Simulation summary

Formula  Symmetry  Theory  Longitudinal speed of sound in a polycrystal [km/s]  Transverse speed of sound in a polycrystal [km/s]  Elastic Debye temperature [K]  expt.
rocksalt PbSe  #225  PBEsol  3.337  1.878  203.7  longitudinal speed of sound 3220 m/s (NaCl type), transverse speed of sound 1760 m/s (NaCl type), Debye temperature 138 K (200 K, calorimetric)
cubic Au1 Cu4 Sb1  #216  PET-OMat-S (machine-learned potential)  3.918  1.804  246.5  -
triclinic Cd2 S1 Se4 Te1 Zn4  #1  r2SCAN  4.122  2.114  241.2  -
monoclinic Al1 Ga2 N1 P2  #8  PBEsol  6.796  3.863  499.8  -
orthorhombic Cu2 Ru1  #63  PBEsol  5.288  2.457  357.5  -
monoclinic ordered Sn0.1Ge0.1Si0.8  #8  PBEsol  6.973  4.120  488.9  -
triclinic Al4 Se3 Sr2 Te5  #1  PBEsol  3.341  1.918  204.7  -
monoclinic ordered PtSi1.5Ge0.5  #6  PBEsol  5.126  2.678  352.9  -